Simulation summary

We ran r²SCAN on Rb$_{2}$LiRhBr$_{6}$ (rubidium lithium rhodium bromide) (space group #164) (uniaxial strain ∥ [11$\bar{2}$0]: +1%) and found that its ⟨ε$_{⊥}$⟩ is -0.204 %.

When BaC$_{2}$ (barium carbide) (space group #15) is calculated with r²SCAN, the B$_{0}$ is 41 GPa.

We ran HSE on CuAl$_{5}$ intermetallic (space group #140) and found that its electronic DOS in a window of about ±0.4 eV centered on the Fermi energy is 0.298 states/eV per atom.

When Fe$_{6}$Al$_{3}$VSi$_{2}$ (iron aluminum vanadium silicide) (space group #65) (uniaxial strain ∥ [001]: -0.8%) is calculated with AM05, the electronic DOS in a window of about ±0.4 eV centered on the Fermi energy is 0.753 states/eV per atom.

When Sn$_{7}$C (tin carbide) (space group #6) is calculated with MACE-MPA-0 (machine-learned potential), the ΔH$_{f}$ is 0.32 eV atom⁻¹.

When Mg$_{2}$TiO$_{4}$ (magnesium titanium oxide) (space group #12) is calculated with SCAN+rVV10 (remark: doubtful: it includes the strain energy of another functional's geometry), the ΔH$_{f}$ is -3.17 eV atom⁻¹. Experimentally, Mg2TiO4 (Fd-3m) has a formation enthalpy of -2164 kJ/mol (298 K).

When RuNiAgAl2 (space group I4mm) (+1.5% biaxial strain in the (001) plane) is calculated with r²SCAN, the intrinsic resistivity at 300 K is 11.2 micro-ohm cm.

We ran HSE on Mn2P (space group P4/nmm) (remark: not the ground state) and found that its electronic DOS in a window of about ±0.2 eV centered on the Fermi energy is 0.221 states/eV per atom, its spin polarization near the Fermi level is -18.67 % and its maximum site-projected spin moment is 4.402 μ_B. Experiment gives Mn2P (hexagonal, P-62m) an ordered moment of 1.68 μB (for Mn, 4.2 K, Mn II site).